Task: estimate the HISS result for the (10-10) surface of Ba2Ag3In6 [P-62m] (22.3 Å film).
Answer: calculated energy band gap 0.0 eV

Q: What does DFT-PBEsol give for the (100) surface of Ra2TeF2 [I4/mmm] (8.9 Å film)?
A: The calculated energy band gap is 0.4 eV.

Task: estimate the DFT-r2SCAN result for the (110) surface of Pb6S5 [C2/m] (5.9 Å film) (remark: doubtful: so small a gap may close between the k-points).
Answer: calculated energy band gap 0.0 eV

Q: What does DFT-HSE06 give for the (101) surface of MgHf4In5 [P4/mmm] (6.1 Å film)?
A: The calculated energy band gap is 0.0 eV.